First-principles data

We ran HSE06 on Au5In2 in C2/c, no. 15 and found that its D(E) averaged from about 0.4 eV below to about 0.4 eV above EF is 0.240 states/eV per atom.